First-principles data

Q: What does G₀W₀@r2SCAN + r2SCAN relaxation energies give for the Pt_Hf defect in hafnium zirconate (Cmmm) (remark: spin-orbit coupling matters here, and is left out; less sure for a partly filled d or f shell; a charge may not be stable; the host's gap may be too narrow; not converged with the cell's size; not checked against measurements)?
A: The transition level above valence band (0/-1) is 3.42 eV and the transition level above valence band (-1/-2) is 3.51 eV.

Task: estimate the r2SCAN+rVV10 on r2SCAN geometries result for a single Sn impurity in phosphosilicate glass at 1 P : 8 Si (average of the lowest-energy sites of the cells) (remark: not checked against measurements; the glass is a bond-switching model).
Answer: transition level above valence band (+2/0) 2.55 eV